Calculated properties

Crystal; Space group; Case; Theory; Remark; Result
diamond cubic elemental silicon; -; tin–fluorine complex (Sn(Si)–F(i)), total magnetic moment 0 μB for q = +1 and 1 μB for q = 0, metastable configuration at q = +1; DD-r2SCAN; "it has rearranged away from the named sites; one charge is never the lowest (negative U); the pair isn't bound at some charges"; "(0/+) charge transition level above the VBM 0.96 eV; (0/+) charge transition level below the CBM 0.19 eV"
thermal ALD of Mo on Mo(110) from MoCp2Cl2, then O3, then H2; -; doses: 10 Pa for 2 s then 100 Pa for 10 s then 100 Pa for 10 s, with 5 s purges; a mean-field microkinetic model on optB88-vdW//rev-vdW-DF2 (worse than guessing on published processes); "this model missed its lab check; the precursor already loosens a ligand as it lands; the model has no sink for the precursor's carbon, so any that stays limits growth; saturation is unsure, as dense layers rebuild the surface; no growth of Mo, with solid MoO2 favoured; that may be false, as this functional puts deposition too far uphill"; "net per-cycle Mo growth at 200 °C 0.00 atoms/nm²; net per-cycle Mo growth at 300 °C 0.00 atoms/nm²; net per-cycle Mo growth at 400 °C 0.00 atoms/nm²"
nickel disilicide; Fm-3m; free-standing 0.62 nm thick (111) film, 6 atomic planes, both surfaces ending in Si 0.78 Å above the adjacent Ni plane as cut; r2SCAN meta-GGA; "magnetic here, unlike the bulk, perhaps spuriously; another spin state competes"; "highest atom-resolved magnetic moment 0.05 μB; minimum atomic magnetic moment m_min (negative when opposite to the largest moment) 0.01 μB; signed sum of atomic magnetic moments in the 6-atom cell 0.22 μB"
protonolysis reaction MoF5I(g) + HI(g) → MoF4I2(g) + HF(g); -; -; transition-state theory with Eckart tunneling on PBE0-D3(BJ)//ωB97X-D3(BJ); the same calculation in ωB97M-V missed its lab check on rates; "log10 of the high-pressure-limit rate constant (cm³ molecule⁻¹ s⁻¹) at 100 °C -24.4; log10 of the high-pressure-limit rate constant (cm³ molecule⁻¹ s⁻¹) at 200 °C -22.1; log10 of the high-pressure-limit rate constant (cm³ molecule⁻¹ s⁻¹) at 300 °C -20.5; log10 of the high-pressure-limit rate constant (cm³ molecule⁻¹ s⁻¹) at 400 °C -19.4"
an extra Pt atom in hydrogenated amorphous silicon nitride (SiN:H) with 20% H; -; mean over cells' lowest sites; PBEsol on r2SCAN geometries; "not checked against measurements; the glass is a bond-switching model; charge or spin leaves the guest in some cells"; (−/0) charge transition level above the VBM 2.81 eV
α-cristobalite SiO2(101) surface with 4.9 single silanol groups per nm²; -; band of the O-H stretch of OH bonded to Hf and Si (one mode per cell) at the reacting site before the step Hf-O-H* + Hf(NMe2)4 → Hf-O-Hf(NMe2)3* + HNMe2 (earlier: HfCl4 binds at O-H and loses Cl as HCl, then H2O replaces the grafted group's Cl with OH, releasing HCl (three times)), supercell cross-section 1.6 nm²; DFT (PBEsol); not checked against measurements; IR intensity per cell from the dynamic dipole normal to the surface 23 km/mol
o-Hf0.5Zr0.5O2 layer with a TiN(111) electrode on each side; -; "O on N's site (1.2 Å into the electrode from the electrode's outer plane that the polarization points towards; nearest its centre are O at 0.0 Å, Ti at 2.1 Å and Ti at 2.1 Å) in a stack"; PBEsol on r2SCAN geometries; "atoms' shifts narrowly missed their lab check; one small model of the interface; the stack's own moments are left out"; "change in Ti 2p binding energy on introducing the defect (initial-state model, 2-atom average at 2.1 Å from the defect centre) 0.08 eV; defect-induced Ti 2p BE shift without final-state effects (mean of 2 atoms 2.2 Å from the defect center, lower signed value of the 2 site types there) 0.07 eV; defect-induced chemical shift of the titanium 2p binding energy (initial state, one atom, higher-valued of 2 environments at 2.2 Å from the defect centre) 0.14 eV; initial-state shift in the 2p binding energy of one titanium atom caused by the defect centered 2.3 Å away 0.06 eV; defect-induced N 1s BE shift without final-state effects (mean of 7 atoms 3.0 Å from the defect center, lower signed value of the 2 site types there) 0.05 eV; defect-induced chemical shift of the nitrogen 1s binding energy (initial state, one atom, higher-valued of 2 environments at 3.0 Å from the defect centre) 0.10 eV"
3C-carborundum; F-43m; iron on the silicon site (Fe(Si)), 3C polytype, charge -1, spin 5/2, about Td symmetry, nucleus: Si with 4 C at 1.85 to 1.89 Å, 3.08 Å from the atom with the most spin, mean of 12 alike; HSE06 hybrid DFT; the isotropic part lacks core polarization; "²⁹Si A-tensor principal component of least magnitude -3.30 MHz; ²⁹Si principal hyperfine coupling constant (intermediate in magnitude) -3.57 MHz; largest-magnitude principal component of A(²⁹Si) -5.16 MHz"
fluorinated anatase TiO2(101) bearing F at 5.2 terminal and 5.2 bridging sites per nm²; -; O atom (bonded to C, and to Ti of the surface) of intact adsorbed acetic acid, 0.86 nm⁻² coverage; r2SCAN+rVV10; -; "length of the O–C bond 1.24 Å; interatomic distance of the O-Ti bond (adsorbate to substrate) 2.14 Å; height above the topmost non-hydrogen atom of the adsorbate-free surface -0.1 Å"
amorphous In-Zn-O with In:Zn = 1:5; -; "O atom (of a hydroxyl; neighbours Zn at 1.96 Å (which has 4 O), Zn at 2.00 Å (4 O), Zn at 2.21 Å (5 O); H at 0.976 Å; 0.98 Å from the defect) at interstitial H (charge -1; as a hydroxyl; nearest metals Zn at 2.3 Å, Zn at 2.5 Å, Zn at 2.5 Å, Zn at 2.5 Å and In at 2.8 Å)"; r2SCAN meta-GGA; "not checked against measurements; a learned potential made the glass; it may ionize in a larger cell; metals trap two of the electrons, and in HSE06 such forms are almost never as stable as charge +1; includes a lasting rearrangement of the glass; without the cell's charged background, about 0.2 eV higher per unit of positive charge; with the core hole its sign may differ"; "O 1s XPS binding energy shift (initial-state approximation) referenced to the mean of all O sites in the defect-free film 0.61 eV; O 1s binding energy shift without final-state effects, relative to the same atom in the absence of the defect 0.39 eV"
hydroxylated (-111) face of monoclinic-phase ZrO2 bearing 4.5 bridging OH groups per square nanometer; -; "C atom (bonded to H, 2 C and Ru; one of 5 alike) of intact adsorbed RuCpEt(CO)2, 0.75 nm⁻² coverage"; PBEsol ΔSCF on r2SCAN+rVV10 geometries; its lab check passed, but had no case like this; C 1s binding energy (referenced to the vacuum level of the adsorbate-free surface, calibrated to one measured line) 290.44 eV
fluorine-terminated bixbyite-type In2O3(111) with a F surface density of 3.4 nm⁻²; -; reaction In* + 3 F* + 2 CH3COOH(g) → In vacancy + InF(CH3COO)2(g) + 2 HF(g) at a top In atom (originally bonded to 3 O and 3 F), 1.78 nm^2 surface supercell; ωB97M-V//r2SCAN+rVV10; r2SCAN+rVV10 missed its lab check on which materials etch; overall reaction energy per atom removed 5.52 eV
reaction Co(Me-amd)2(g) + 4 Zn(C2H5)2(g) → Co(s) + 4 Zn(g) + 10 C2H4(g) + 4 HCN(g) + 7 H2(g); -; Me-amd: N,N'-dimethylacetamidinate; ωB97M(2) with measured sublimation enthalpies; the same calculation in ωB97M-V missed its lab check; 298 K reaction enthalpy 13.86 eV
a-In–Ga–Zn–O with cation ratio In:Ga:Zn = 4:1:1; -; hydroxyl's O at interstitial H (charge +1); r2SCAN with a full core hole; "such values missed their lab check; a learned potential made the glass; some sites aren't minima in HSE06; some sites include a lasting rearrangement of the glass"; "centroid of the O K-edge X-ray absorption spectrum between 528 and 548 eV, broadened by 1 eV, aligned to the experimental peak of ZnO and averaged over the 4 sites where O is coordinated by 2 In 539.26 eV; mean O K-edge absorption centroid energy of the 4 O atoms bonded to 2 In and 1 Ga (window 528–548 eV, broadening 1 eV, energy scale calibrated to the measured peak of ZnO) 539.48 eV; mean O K-edge absorption centroid energy of the 6 O atoms bonded to 2 In and 1 Zn (window 528–548 eV, broadening 1 eV, energy scale calibrated to the measured peak of ZnO) 539.31 eV; centroid of the O K-edge X-ray absorption spectrum between 528 and 548 eV, broadened by 1 eV, aligned to the experimental peak of ZnO and averaged over the 11 sites where O is coordinated by 3 In 539.19 eV; shift in the O K-edge absorption threshold from that of the same atom with no defect, average of 30 sites 1.88 eV; defect-induced shift of the O K-edge XAS onset for the same atom (lowest of 30 sites) 1.05 eV"
Mo2N; I41/amd; free-standing 0.21 nm thick (100) film, 1 atomic layer, 300 K, current along [010]; r2SCAN meta-GGA; "not checked against measurements; magnetic here, unlike the bulk, perhaps spuriously"; "G_ball/W (ΔE_F = -0.2 eV) 2.90 G₀/nm; G_ball/W (ΔE_F = -0.1 eV) 2.99 G₀/nm; G_ball/W (ΔE_F = +0.1 eV) 2.46 G₀/nm; G_ball/W (ΔE_F = +0.2 eV) 1.90 G₀/nm"
diplatinum silicide; I4/mmm; (011)[11-1] shear loading, all other σ_ij = 0; DFT (PBEsol); past the peak, where the crystal may have given way; shear component of the Cauchy stress at an imposed shear strain of 5.7% -3.36 GPa
Sc-O bond-breaking step in the wet etch of Sc(OH)2(H2O)-OSi(OH)3 (cluster model of Sc silicate) by aqueous H2O2 (O-O bond retained); -; 3 additional explicit water molecules, 1 M etchant, pathway in which the metal first binds the incoming group; LC-ωPBE-D3(BJ)/SMD//B3LYP-D4; "this method missed its lab check; includes the metal's uptake of water; the metal may hold too few waters; forms with a further bridge, which can be much lower, were left out"; "Gibbs free energy of association of the separated reactants into the reactant complex at 25 °C -46.7 kJ mol⁻¹; ΔG_TS1 relative to the sum of the isolated reactants (Sc–O bond making, T = 25 °C) -11.9 kJ mol⁻¹; relative free energy ΔG of IM1 at 25 °C (bond still intact, new ligand other than water at the metal centre, separated reactants taken as zero) -32.0 kJ mol⁻¹; Gibbs energy ΔG at 25 °C of transition state 2 (2 hydrogen transfers) referenced to infinitely separated reactants -16.5 kJ mol⁻¹; G(INT2) − G(separated reactants) at 25 °C (bond intact, new non-aqua ligand on the metal) -43.6 kJ mol⁻¹; free energy at 25 °C of the third activated complex (2 hydrogen transfers) with the separated reactants taken as zero -15.8 kJ mol⁻¹"
clean C54 TiSi2(001) surface; -; C atom (bonded to 3 H and N) of intact adsorbed MeNH2, 0.64 nm⁻² coverage; r2SCAN+rVV10; "the thin slab distorts; the surface is metastable, as it has a lower form"; "length of the C–H bond 1.09 Å; length of the C–N bond 1.48 Å; height above the topmost non-hydrogen atom of the adsorbate-free surface 3.1 Å"
amorphous In-Ga-O with In:Ga = 2:1; -; "O atom (bonded to 3 In; 3.00 Å from the defect) at interstitial H (charge +1; as a hydroxyl; nearest metals In at 2.6 Å, Ga at 2.6 Å, In at 2.7 Å, In at 2.8 Å and In at 3.5 Å)"; r2SCAN meta-GGA; "not checked against measurements; a learned potential made the glass; without the cell's charged background, about 0.2 eV higher per unit of positive charge; with the core hole its sign may differ"; "O 1s XPS binding energy shift (initial-state approximation) referenced to the mean of all O sites in the defect-free film -0.32 eV; O 1s binding energy shift without final-state effects, relative to the same atom in the absence of the defect -0.05 eV"
hexagonal La2O3(0001) hydroxylated to 10.0 OH groups per nm²; -; "band of the bend of OH bonded to three La (mixed with the bend of OH bonded to Hf and two La; the 2nd highest in wavenumber of 4 such; 2 modes per cell) at the reacting site before the step O-H* + O-HfCl3* → (O)2HfCl2* + HCl (earlier: HfCl4 binds at O-H and loses Cl as HCl), supercell cross-section 1.2 nm²"; DFT (PBEsol); "such values missed their lab check in r2SCAN+rVV10; one of several forms of this termination"; intensity-weighted band center in the harmonic approximation 655 cm^-1
single H adatom on the bare wurtzite ZnO(10-10) surface; -; -; rev-vdW-DF2; the same calculation in r2SCAN+rVV10 missed its lab check on barriers; "lowest-barrier direction's hop activation energy 1.058 eV; hopping diffusion barrier along the second easiest direction 1.925 eV"
boron nitride; F-43m; beryllium–vacancy complex (Be(B)–V(N)), charge -1, spin 1/2, about Cs symmetry, nucleus: B with 4 N at 1.56 to 1.57 Å, 2.5 Å from the atom with the most spin; HSE06 hybrid DFT; in a test radical the isotropic part was over 25% off the all-electron value; "isotropic component of the boron-11 hyperfine interaction 12.4 MHz; dipolar hyperfine coupling T of ¹¹B (A∥ = a_iso + 2T) 1.18 MHz"
AlH(CH3)2(ads) → Al(CH3)2(ads) + H(ads) on Al-terminated NiAl(100); -; -; optB88-vdW//rev-vdW-DF2; the same calculation in rev-vdW-DF2 missed its lab check; "activation barrier relative to the adsorbed reactant 0.42 eV; E_TS relative to the gas-phase reactant -1.72 eV"
hexagonal gallium mononitride; -; calcium–germanium complex (Ca(Ga)–Ge(Ga)), q = +1, S = 1/2, approximately C1 symmetry; HSE06 hybrid DFT; -; "N↑ − N↓ summed over all Ca atoms 0.04 electrons; N↑ − N↓ summed over all Ga atoms -0.02 electrons; N↑ − N↓ summed over all Ge atoms 0.00 electrons; N↑ − N↓ summed over all N atoms 0.98 electrons"
the third intermediate in the aqueous cleavage of the Si-N bond of Si(NHSiH3)2(NH2)-NHSiH3 (a cluster model of silicon nitride) by F⁻ with NH4⁺; -; "3 further explicit waters, etchant at 1 mol/L, its parts already together, associative path; at this point: adduct"; B3LYP-D4/C-PCM; -; "d(Si–N) for the bond to the leaving group 2.022 Å; Si–F bond distance (new bond) 1.741 Å; ∠(new bond, bond to LG) 179 degrees"
β-Si3N4(0001) terminated with 6.0 NH2 and 6.0 NH groups per nm²; -; reaction N-H* + InEt3 → N-InEt2* + C2H6 (first ligand exchange), slab area 1.50 nm² per cell; r2SCAN+rVV10; not checked against measurements; "reactant adsorption energy (negative if bound) -1.26 eV; E_rxn (non-interacting reactants to non-interacting products) -0.97 eV; energy of reaction ΔE_r at the most favourable site studied (reactants and products both separated) -1.47 eV; energy of reaction with all products still adsorbed, relative to the isolated reactants -1.28 eV; energy cost of releasing the product molecule from the surface into the gas phase 0.31 eV"
amorphous In-Zn oxide (In:Zn = 1:2); -; "O atom (bonded to 4 Zn; 2.62 Å from the defect) at an O vacancy holding two H (charge 0; as two H on metals; the missing O was bonded to 1 In and 3 Zn; nearest metals Zn at 1.8 Å, In at 1.8 Å, Zn at 2.2 Å, Zn at 2.7 Å and In at 3.2 Å)"; r2SCAN meta-GGA; "such values missed their lab check; a learned potential made the glass"; "NQCC C_Q for ¹⁷O -1.70 MHz; electric field gradient asymmetry parameter 0.45"
added oxygen atom in amorphous Ni50Ta50; -; without quantum tunnelling, averaged across cells; RPBE + harmonic transition-state theory on rescaled r2SCAN geometries and vibrations; "not checked against measurements; the glass itself settled at a site, which makes this unsure; a most stable site has a host atom moved to another place, and a lower one may have been missed; for H in metallic glasses such barriers are mostly above the measured ones; a learned potential made the glass; may be off by several orders of magnitude"; "log10 of the diffusion coefficient in m²/s at 25 °C -38.6; log10 of the diffusion coefficient in m²/s at 100 °C -32.1; log10 of the diffusion coefficient in m²/s at 400 °C -20.8"
8-formula-unit CaTiO3 perovskite supercell with 4 Sr substituted for Ca and 4 Hf for Ti; -; space group P1, single quasi-random configuration, relaxed stress-free cell; r2SCAN+rVV10; not checked against measurements; "average Ca bond length 2.469 Å; min. Ca bond length 2.302 Å; effective coordination number of Ca 6.8; maximum displacement d_max of Ca from its ideal site 0.53 Å; average Sr bond length 2.681 Å; min. Sr bond length 2.446 Å"
Pd2Si; P-62m; Cl trapped at a vacancy of Pd, the lowest of the inequivalent Pd sites; RPBE on rescaled r2SCAN geometries; not checked against measurements; "log10 of the vacancy-to-host-atom ratio at which half of the chlorine is trapped at 100 °C -17.8; log10 of the vacancy-to-host-atom ratio at which half of the chlorine is trapped at 400 °C -10.4; log10 of the vacancy-to-host-atom ratio at which half of the chlorine is trapped at 800 °C -6.9"
TS of the protolysis SiH2Cl2(g) + PH3(g) → PH2SiH2Cl(g) + HCl(g); -; singlet reaction channel; ωB97X-D3(BJ); -; "d(H–Cl) of the forming bond 1.74 Å; Mayer bond order of the forming H-Cl bond 0.31"
a-In–Ga–Zn–O with cation ratio In:Ga:Zn = 3:1:2; -; "O atom (neighbours Ga at 1.88 Å (which has 3 O), Ga at 1.90 Å (4 O), Ga at 1.95 Å (4 O); 2.96 Å from the defect) at an O vacancy with one H 2.2 Å away (charge 0; as H on metal; the missing O was bonded to 2 In and 1 Ga; the metals nearest to the vacant site are Ga at 1.7 Å, In at 2.0 Å, In at 2.4 Å, Ga at 3.4 Å and Zn at 3.5 Å)"; r2SCAN meta-GGA; "not checked against measurements; a learned potential made the glass; this form is never the stable one in HSE06"; "¹⁷O isotropic hfcc -46.5 MHz; oxygen-17 principal hyperfine parameter A of smallest magnitude -37.7 MHz; principal ¹⁷O HFCC (middle in magnitude) -38.1 MHz; ¹⁷O hyperfine coupling A_zz (largest-magnitude principal value) -63.7 MHz"